Calculated properties

formula, case, method, result
gaseous VOF3, name: trifluorooxovanadium, ωB97M-V//ωB97X-D3(BJ), V 3d character of the excess-electron orbital in the relaxed anion 74 %; F 2p character of the excess-electron orbital in the relaxed anion 17 %; portion of the geometry-optimised anion's extra-electron orbital falling outside the shells occupied in the free atoms 6 %; r_rms of the extra electron's orbital in the relaxed anion 1.1 Å
gaseous VO(OMe)3, name: trimethoxooxovanadium, ωB97M-V//ωB97X-D3(BJ), V 3d character of the excess-electron orbital in the relaxed anion 80 %; O 2p character of the excess-electron orbital in the relaxed anion 12 %; portion of the geometry-optimised anion's extra-electron orbital falling outside the shells occupied in the free atoms 5 %; r_rms of the extra electron's orbital in the relaxed anion 1.1 Å